Simulation summary

We ran r2SCAN+rVV10 with HSE06 band edges on a Rh-for-Cd substitution (Rh(Cd)) in Mg₃CdTe₄ (No. 215) (an ordered alloy) (remark: spin-orbit coupling matters here, and is left out; less sure for a partly filled d or f shell; the host's gap may be too narrow) and found that its E(+/0) - E_VBM is 0.54 eV, its E_CBM - E(+/0) is 2.21 eV, its E(0/−) - E_VBM is 1.92 eV and its E_CBM - E(0/−) is 0.83 eV.
We ran HSE on Na on Cd's site next to a vacancy of Cd in zinc-blende CdTe (F-43m) (in its lowest form at each charge) (remark: the pair may not be bound; not checked against measurements) and found that its E(−/3−) - E_VBM is 1.12 eV.
When Pd on In's site in InAl3As4 (P-43m) (an ordered alloy) is calculated with HSE (remark: less sure for a partly filled d or f shell), the E(+/0) - E_VBM is 0.32 eV, the E_CBM - E(+/0) is 1.83 eV, the E(0/−) - E_VBM is 0.84 eV, the E_CBM - E(0/−) is 1.31 eV, the E(−/2−) - E_VBM is 1.57 eV and the E_CBM - E(−/2−) is 0.59 eV.
When Sb on Pb's site in rock-salt PbSe (Fm-3m) is calculated with DD-RSH-CAM + a hydrogenic model with r2SCAN's band mass (remark: spin-orbit coupling matters here, and is left out; this method missed its lab check), the E(+/0) - E_VBM is 0.54 eV and the E_CBM - E(+/0) is 0.00 eV.
When NH₃_Se defect in free-standing single-layer 2H-WSe₂ is calculated with r2SCAN+rVV10 + spin-orbit coupling (remark: the same atoms are lower as another defect; such values missed their lab check), the E(+/0) - E_VBM is 0.13 eV, the E_CBM - E(+/0) is 1.28 eV, the defect level ε(+1/0) with respect to the vacuum level is -4.96 eV, the E(0/−) - E_VBM is 1.42 eV, the E_CBM - E(0/−) is -0.01 eV and the defect level ε(0/-1) with respect to the vacuum level is -3.67 eV.
We ran HSE on a Ca-for-Ga substitution (Ca(Ga)) in Ga₃AlP₄ (No. 215) (an ordered alloy) (remark: not checked against measurements) and found that its E(0/−) - E_VBM is 0.27 eV and its E_CBM - E(0/−) is 2.02 eV.
We ran HSE on a Cu-for-Zn substitution (Cu(Zn)) in MgZnO₂ (No. 26) (an ordered alloy) (remark: less sure for a partly filled d or f shell; the host's gap may be too narrow; this method missed its lab check) and found that its E(+/0) - E_VBM is 0.62 eV, its E_CBM - E(+/0) is 3.24 eV, its E(0/−) - E_VBM is 3.39 eV and its E_CBM - E(0/−) is 0.47 eV.
We ran HSE on Be on Al's site next to interstitial H in wurtzite AlN (P63mc) (in its lowest form at each charge) (remark: the pair may not be bound; not checked against measurements) and found that its E(0/2−) - E_VBM is 4.42 eV, its pressure coefficient of ε(0/-2) − EV is 2 meV/GPa and its pressure coefficient of the (0/-2) transition level relative to the conduction band, as depth below the CBM is 41 meV/GPa.
When Cu on Mo's site in 2H-MoSe2 (P63/mmc) is calculated with HSE (remark: less sure for a partly filled d or f shell; this method missed its lab check), the E(0/−) - E_VBM is 0.48 eV, the E_CBM - E(0/−) is 0.94 eV, the E(−/2−) - E_VBM is 1.05 eV and the E_CBM - E(−/2−) is 0.37 eV.
When an As-for-O substitution (As(O)) in monoclinic zirconium oxide (No. 14) (on the O site with 3 Zr neighbours at a mean 2.09 Å, net spin 0 μB at charge +3 and 1 μB at charge +2, in a metastable form at charge +3) is calculated with r²SCAN (remark: it has rearranged away from the named sites; one charge is never the lowest (negative U); this method missed its lab check), the E(3+/2+) - E_VBM is 2.03 eV and the E_CBM - E(3+/2+) is 2.12 eV.
We ran HSE on the complex formed by a Zn-for-Ga substitution and a Be-for-Ga substitution (Zn(Ga)–Be(Ga)) in gallium(III) nitride (GaN) (net spin 1 μB at charge +1 and 0 μB at charge 0) (remark: one charge is never the lowest (negative U)) and found that its E(+/0) - E_VBM is 0.61 eV and its E_CBM - E(+/0) is 2.60 eV.
When Pd at an interstitial site (Pdᵢ) in arsenic(III) selenide (As₂Se₃) (No. 12) is calculated with HSE (remark: a lower state may be missing; may be too deep; less sure for a partly filled d or f shell; a charge may not be stable; this method missed its lab check), the E(2+/0) - E_VBM is 0.19 eV and the E_CBM - E(2+/0) is 0.84 eV.